Q: What does transition-state theory on optB88-vdW//r²SCAN+rVV10 (no better than guessing on published processes) give for the initial uptake of tricarbonyl(1,3-cyclohexadiene)ruthenium after the inhibitor pyridine (100 Pa; a full layer wherever it stays) on bare TiN(100) versus amorphous Si3N4 with 4.3 NH2 and 4.3 NH per nm² (precursor at 10 Pa) (remark: r2SCAN+rVV10 missed its lab check on sticking probabilities; first steps on ideal surfaces, not a film's selectivity; one patch of a glass that a learned potential made; the limits are for a further step that takes 1 s or no time; the slab has a lower form; this approach missed its lab check on selectivity; uptake on TiN(100) is rough)?
A: The lower bound on log₁₀(r_TiN(100)/r_Si3N4) at 150 °C is -16.2, the lower bound on log₁₀(r_TiN(100)/r_Si3N4) at 250 °C is -15.9, the lower bound on log₁₀(r_TiN(100)/r_Si3N4) at 350 °C is -15.7, the upper bound on log10(r_TiN(100)/r_Si3N4) at 150 °C is -11.7, the upper bound on log10(r_TiN(100)/r_Si3N4) at 250 °C is -9.9 and the upper bound on log10(r_TiN(100)/r_Si3N4) at 350 °C is -8.6.